{"formula": "AlGaSe2", "case": "freestanding sheet", "xc": "PBE0@PBE", "theoretical band gap [eV]": 3.56}
{"formula": "InAl5N6", "sg": "Cm", "xc": "HSE06@PBE", "theoretical band gap [eV]": 3.88}
{"formula": "SnGeBi4Te8", "sg": "C2/m", "case": "freestanding sheet, 1 layer", "xc": "rev-vdW-DF2", "theoretical band gap [eV]": 0.70}
{"formula": "Sc2AlGaN4", "sg": "Cm", "xc": "GW (G₀W₀@PBE)", "theoretical band gap [eV]": 2.15}
{"formula": "SnPtS2Se2", "sg": "Pm", "xc": "PBE+D3(BJ)", "theoretical band gap [eV]": 0.25}
{"formula": "alpha-cristobalite-like CO2", "sg": "P41212", "case": "(100) facet, 10.2 Å film", "xc": "HSE03", "theoretical band gap [eV]": 6.93}
{"formula": "Al2Ga2P3As", "sg": "Amm2", "xc": "PBE0@PBE", "theoretical band gap [eV]": 2.64}
{"formula": "Sc3Al2N5", "sg": "Immm", "xc": "GGA-PBEsol", "theoretical band gap [eV]": 0.53}
{"formula": "Y2O3", "sg": "R-3c", "xc": "HSE06@PBE", "theoretical band gap [eV]": 6.09, "expt.": "Y2O3 (Ia-3): band gap 5.6 eV (approximate value)"}
{"formula": "D03 Fe3Ga", "case": "(110) facet, 6.0 Å film", "xc": "GGA-PBEsol", "theoretical band gap [eV]": 0.00}
{"formula": "Ta2NbSi6", "sg": "C222", "case": "(001) facet, 6.6 Å film", "xc": "RPBE", "theoretical band gap [eV]": 0.00}
{"formula": "C14 Laves phase BaMg2", "case": "(10-10) facet, 5.6 Å film", "xc": "AM05", "theoretical band gap [eV]": 0.00}